Computed values

PBEsol ΔSCF on r2SCAN+rVV10 geometries gives an O atom (bonded to Ru, and to Hf of the surface) of intact adsorbed RuO4 on (001)-oriented monoclinic HfO2 after surface hydroxylation (7.6 × 10¹⁴ OH/cm² in bridging sites) (coverage 0.95 per nm²) (remark: its lab check passed, but had no case like this; less sure, as electrons probably drifted into a level that the hole pulls down) an O 1s binding energy (referenced to the vacuum level of the adsorbate-free surface, calibrated to one measured line) of 537.13 eV and an E_B(O 1s) − E_B(substrate O 1s) of 1.73 eV. HSE06 ΔSCF on r2SCAN+rVV10 geometries predicts that an O atom (bonded to H and C, and to Si of the surface; donating an H bond to F) of intact adsorbed MeOH on α-quartz SiO2(0001) with 9.7 F per nm² (coverage 0.70 per nm²) (remark: its lab check passed, but had no case like this) has an O 1s binding energy (referenced to the vacuum level of the adsorbate-free surface, calibrated to one measured line) of 540.26 eV and an E_B(O 1s) − E_B(substrate O 1s) of 1.26 eV.